Computed values

According to DFT-r2SCAN, Li3ScAs2 (P-3m1) has a net magnetic moment μ of 0.0 μB/atom.
According to DFT-HSE06, Sr2CeO4 (Pbam) has a net magnetic moment μ of 0.0 μB/atom.
At the r²SCAN+rVV10 level, antiperovskite Mg3AsN shows a net magnetic moment μ of 0.0 μB/atom.
According to r²SCANh, n = 2 Ruddlesden–Popper Sr3Ti2O7 has a net magnetic moment μ of 0.0 μB/atom.
According to DFT-r2SCAN, monoclinic BiScO3 has a net magnetic moment μ of 0.0 μB/atom.
At the DFT-r2SCAN level, TiTa2C3 (Immm, #71) shows a net magnetic moment μ of 0.0 μB/atom.
At the DFT-r2SCAN level, Lu4Ni2C5 (Pmm2) shows a net magnetic moment μ of 0.0 μB/atom.
According to DFT-r2SCAN, CaAgZn (C2/m) has a net magnetic moment μ of 0.0 μB/atom.